BN (space group F-43m), C on N's site next to Mg on B's site, charge +1, spin 1/2, about C1 symmetry, nucleus: B with 4 N at 1.52 to 1.58 Å, 1.52 Å from the atom with the most spin / r2SCAN on HSE06 geometries (remark: probably depends on the cell's size; in a test radical the isotropic part was over 25% off the all-electron value) / isotropic ¹¹B hyperfine coupling constant -13.8 MHz / b(¹¹B) (A∥ = a + 2b) 0.82 MHz
gas-phase protolysis Rh(EtCp)(chd) + HBr → Rh(chd)Br + EtCpH, EtCpH: 1-ethylcyclopentadiene, chd: 1,3-cyclohexadiene / ωB97X-D3(BJ) / entropy of activation at 298 K and 1 bar (singlet pathway, from separated reactants) -152.4 J/(mol K) / ZPE correction to the singlet barrier height measured from the isolated reactants 1.4 kJ mol⁻¹
Li/Ta co-doped zinc-blende GaN (4.17% Li and 4.17% Ta, as fractions of cation sites), stress-free, one quasi-random Ga44Li2Ta2N48 cell / r2SCAN+rVV10 (remark: not checked against measurements) / unit-cell dimension a 4.507 Å
amorphous In-Ga oxide (In:Ga = 1:5), O atom (bonded to 1 In and 2 Ga; 3.27 Å from the defect) at an O vacancy with one H 3.2 Å away (charge -1; as H on metal; the missing O was bonded to 3 Ga; the metals nearest to the vacant site are Ga at 1.6 Å, In at 1.8 Å, Ga at 2.1 Å, Ga at 3.1 Å and Ga at 3.4 Å) / DFT-r2SCAN (remark: such values missed their lab check; a learned potential made the glass; metals trap two of the electrons, and in HSE06 such forms are almost never as stable as charge +1) / C_Q(¹⁷O) 4.92 MHz / η (EFG) 0.70
a single Al adatom at an A step (with a square microfacet), with Ta in every second site of its edge, of Al(111) / r2SCAN+rVV10 (remark: this method missed its lab check on barriers; a lower route may have been missed; a lower site may have been missed; the adatom is metastable, as it's lower once it enters or rearranges the surface; the added element's arrangement is assumed) / diffusion barrier for hopping along the lower step edge 0.944 eV
TiN(111), with a full layer of NH in the places of the next N, reaction N-Ti(C5H5)(NMe2)2* + NH3 → N-Ti(C5H5)(NH2)(NMe2)* + HNMe2 (co-reactant's ligand exchange; following N-H* + TiCp(NMe2)3 → N-Ti(C5H5)(NMe2)2* + HNMe2; the grafted Ti is bonded to one N of the surface), 0.93 nm² cell / r2SCAN+rVV10 / Ti-N bond length of the newly formed bond in the product 1.90 Å
interstitial chlorine near the interface between amorphous Al2O3 and the underlying amorphous InGa3Zn2O8, 1.3 Å into the amorphous InGa3Zn2O8 from interface 2, bonded to 1 Ga + 1 In + 1 Zn at charge +1, bonded to 1 Ga + 1 Zn at charge -1, Fermi level at the VBM of amorphous InGa3Zn2O8, against Cl2 molecules / DFT-HSE06 (remark: one site in one model; includes a wider rearrangement of the stack; the defect moves or rebonds away from this site; not converged with the cell's size; not checked against measurements) / defect formation energy in charge state +1 -0.72 eV
SiCl2CH3(a) → SiClCH3(a) + Cl(a) on CoSi2(110)-Co/Si / optB88-vdW//rev-vdW-DF2 (remark: the same calculation in rev-vdW-DF2 missed its lab check) / E_TS − E_IS, with the adsorbed reactant as initial state 0.21 eV
Ru(0001) with one fcc-bound H atom per top-layer Ru atom, Al atom (in a molecule with no bond to the surface; bonded to 3 C) of intact adsorbed AlEt3, coverage 0.99 per nm² / PBEsol ΔSCF on r2SCAN+rVV10 geometries (remark: its lab check passed, but had no case like this; its calibration, in a metal, may not carry over; a charge-transfer final state, so the main line may lie higher) / Al 2p3/2 core-level binding energy (CLBE, Fermi-level reference, aligned to one measured peak) 72.12 eV
substitutional C on an outer-layer N site of a free-standing WSi2N4 monolayer / r2SCAN+rVV10 + SOC (remark: a shallow level, mostly set by the cell's size; depends on the cell's size; such values missed their lab check) / E(0/1-) - E_VBM 0.39 eV / E_CBM - E(0/1-) 1.83 eV / (0/-1) charge transition level relative to the vacuum level -4.82 eV
HfO2/Si(001) interface, Si vacancy (charge -1; spin moment 1 μB; 4.6 Å into the Si from the interface; nearest its centre are Si at 0.8 Å, Si at 2.1 Å and Si at 2.2 Å) in a stack / PBEsol on HSE06 geometries (remark: atoms' shifts narrowly missed their lab check; one small model of the interface; atoms move off their sites) / defect-induced initial-state Si 2p core-level shift for one atom 0.8 Å from the defect center 0.61 eV / defect-induced initial-state Si 2p core-level shift for one atom 2.1 Å from the defect center -0.15 eV / defect-induced initial-state Si 2p core-level shift for one atom 2.2 Å from the defect center -0.35 eV / defect-induced initial-state Si 2p core-level shift for one atom 2.3 Å from the defect center -0.29 eV / defect-induced initial-state Si 2p core-level shift for one atom 3.3 Å from the defect center 0.10 eV / defect-induced initial-state Si 2p core-level shift for one atom 3.4 Å from the defect center -0.39 eV
hydroxylated monoclinic HfO2(-111), with 2.3 terminal OH and 2.3 bridging OH per nm², reaction O-H* + BH3 → O-BH2* + H2 (first ligand exchange), 1.31 nm² cell / HSE06-D3(BJ)//r2SCAN+rVV10 (remark: not checked against measurements) / binding energy of the reactant to the surface (negative if bound) -2.11 eV